- α-GaN, nickel-for-gallium substitution, charge 0, spin 3/2, about C3v symmetry, nucleus: Ga with 4 N at 1.94 to 1.96 Å, 3.17 Å from the atom with the most spin, mean of 3 alike, the higher in isotropic coupling's size of 2 such: DD-PBE0 on HSE06 geometries ⁶⁹Ga quadrupole coupling constant 3.27 MHz, site spin magnetisation (Voronoi-cell integration) 0.005 electrons